DFT results

1. ordered Sn0.125Si0.875C in Pm, applied [010]–[001] shear of +4.5%: DFT (PBEsol) calculated band gap E_g 1.32 eV
2. Nb3MoO8 in Cmmm: WC calculated band gap E_g 0.00 eV